Computed values

Zn₂CdMg₂O₅ in No. 160 by PBEsol0 → theoretical energy band gap 3.07 eV
PtMo₂B₂ in No. 71, on the lattice of Mo2CoB2 by r2SCAN+SOC → theoretical energy band gap 0.00 eV